DFT results

| compound | symmetry | theory | remark | enthalpy of mixing ΔH_mix from the Ibam end members K2NaAlAs2 and K2NaAlP2 [meV per atom] |
|---|---|---|---|---|
| K2NaAlAsP | Ima2 | r²SCAN | doubtful: it includes the strain energy of another functional's geometry | 0.955 |
| K4Na2Al2AsP3 | Cm | GGA-PBEsol | doubtful: it includes the strain energy of another functional's geometry | 1.062 |